Calculations on cubic perovskite CsGeI₃ with PBE+D3 yield an energy of formation of -1.1 eV per atom.
Calculations on SnPb4CGe4 [R3m] with WC (remark: doubtful: it includes the strain energy of another functional's geometry) yield an energy of formation of 0.6 eV per atom.
With MACE-MPA-0 (machine-learned potential), we obtain for WMoSe2Te2 [P3m1] (remark: doubtful: it includes the strain energy of another functional's geometry) an energy of formation of -0.4 eV per atom.
Calculations on ordered SnS₁.₇₅Se₀.₂₅ [R3m] with PW91 (remark: doubtful: it includes the strain energy of another functional's geometry) yield an energy of formation of -0.4 eV per atom.
Calculations on ordered GaAs₀.₆Sb₀.₄ [Imm2] with PBEsol (remark: doubtful: it includes the strain energy of another functional's geometry) yield an energy of formation of -0.2 eV per atom.
With PBE+U, we obtain for K₂InMnF₆ [Fm3̄m] an energy of formation of -2.8 eV per atom.
With MACE-MPA-0 (machine-learned potential), we obtain for CoZn₂Te₃ [Imm2] an energy of formation of -0.2 eV per atom.
Calculations on TiWO₅ [Amm2] with PBE (remark: doubtful: it includes the strain energy of another functional's geometry) yield an energy of formation of -2.4 eV per atom.
Calculations on Li₂NCl [P6̄m2] with PET-MAD-S 1.6 (machine-learned potential) yield an energy of formation of -1.1 eV per atom.
With revPBE+D3(BJ), we obtain for Cs₂PbSnI₆ [P4/m] (remark: doubtful: it includes the strain energy of another functional's geometry) an energy of formation of -1.3 eV per atom.
With r2SCAN, we obtain for SrPt₂BiP [I4mm] an energy of formation of -0.7 eV per atom.
Calculations on ZrSiO₄ [I4₁md] with MACE-MPA-0+D3(BJ) (machine-learned potential) yield an energy of formation of -3.0 eV per atom. Experiment gives ZrSiO4 (phase not stated) a formation enthalpy of -2036 kJ/mol (298 K).
With PET-OMat-S+D3(BJ) (machine-learned potential), we obtain for ordered Al₀.₅In₀.₅N [P4̄m2] an energy of formation of -0.7 eV per atom.
With LDA, we obtain for HfSnNbSe₆ [P3m1] (remark: doubtful: it includes the strain energy of another functional's geometry) an energy of formation of -0.8 eV per atom.
With RPBE, we obtain for In3AlO6 [R3] (remark: doubtful: it includes the strain energy of another functional's geometry) an energy of formation of -1.8 eV per atom.
Calculations on Ni₃Fe [I4/mmm] with r2SCAN (remark: doubtful: it includes the strain energy of another functional's geometry) yield an energy of formation of -0.1 eV per atom.
With PBE, we obtain for YLuAl₆O₁₂ [P1] an energy of formation of -3.0 eV per atom.
Calculations on PtCo₃Si₄ [R3] with r2SCAN+rVV10 (remark: doubtful: it includes the strain energy of another functional's geometry) yield an energy of formation of -0.4 eV per atom.
With PBEsol, we obtain for ordered Sr₀.₂Ca₀.₈S [R3̄m] an energy of formation of -2.2 eV per atom.
With PBEsol, we obtain for PdCoSi₄ [R3̄m] an energy of formation of -0.5 eV per atom.
Calculations on InBNP [R3m] with PET-OMat-S (machine-learned potential) yield an energy of formation of -0.2 eV per atom.
Calculations on ordered Hf₀.₂₅Zr₀.₇₅Se₂ [C2/c] with PBEsol yield an energy of formation of -1.2 eV per atom.
With PBE+D3(BJ), we obtain for ReWS₂Se₂ [P3m1] an energy of formation of -0.5 eV per atom.
Calculations on BiAlSb₂Te₆ [R3m] with rev-vdW-DF2 yield an energy of formation of -0.2 eV per atom.
With PBE, we obtain for Rb2CdSnIBr5 [Pmmm] (remark: doubtful: it includes the strain energy of another functional's geometry) an energy of formation of -1.2 eV per atom.
With PBE+D3(BJ), we obtain for HfSnS₄ [P3m1] an energy of formation of -1.1 eV per atom.
With r2SCAN, we obtain for TaSbS5 [Amm2] (remark: doubtful: it includes the strain energy of another functional's geometry) an energy of formation of -0.3 eV per atom.
With PBEsol, we obtain for SrFeCO₂ [P4/mmm] (remark: doubtful: it includes the strain energy of another functional's geometry) an energy of formation of -1.0 eV per atom.
With PET-OMAD-S (machine-learned potential), we obtain for Y₂CH₂ [I4̄m2] an energy of formation of -0.2 eV per atom.
Calculations on AgSnAs [P42/mmc] with PBEsol yield an energy of formation of 0.2 eV per atom.
Calculations on LaScNb2O8 [C2] with SevenNet-l3i5 (machine-learned potential) yield an energy of formation of -3.0 eV per atom.
With PET-MAD-S 1.6 (machine-learned potential), we obtain for InAl₂PAs₂ [Imm2] an energy of formation of -0.6 eV per atom.